Simulation summary

We ran GGA-PBEsol on the (0001) surface of Ru3Ga in P63/mmc (6.5 Å film) and found that its surface energy is 1.9 J/m2.

We ran RPBE on the (010) surface of Fe3Co2Ni in Cmmm (film 11.7 angstroms in thickness) (remark: doubtful: it includes the strain energy of another functional's geometry) and found that its surface energy is 2.4 J/m2.

When the (001) surface of reidite (zirconium(IV) silicate) in I41/a (film 10.6 angstroms in thickness) is calculated with rigid-ion Morse (force field), the surface energy is 1.7 J/m2.

When the (001) surface of ScAg2 in I4/mmm (film 17.9 angstroms in thickness) is calculated with GGA-PBE, the surface energy is 1.3 J/m2.